First-principles data

Within LDA on rescaled PBEsol geometries, the (2 1 -1) surface of MoSi2 (C11b structure, unreconstructed, vicinal to (110), lowest-energy edge termination in PBEsol at midway chemical potentials, whose least coordinated atom is Si with 5 neighbours, stoichiometric) (remark: not checked against measurements) is found to have a work function Φ of 4.69 eV.
Interstitial N in beta-Ga2O3 [C2/m] (net spin 1 μB at charge 0 and 0 μB at charge -1, in a metastable form at charge 0) was studied in DD-r2SCAN + one-dimensional multiphonon theory with HSE06 coupling (remark: the carrier changes its orbital on the way; the host also self-traps holes; from an extrapolated curve; other routes probably dominate; near or past the s-wave limit, so it only shows fast capture; such values missed their lab check badly, and real capture can be far faster), where its direct MPE hole capture cross section at 300 K (initial charge -1) equals 3.6e-19 cm².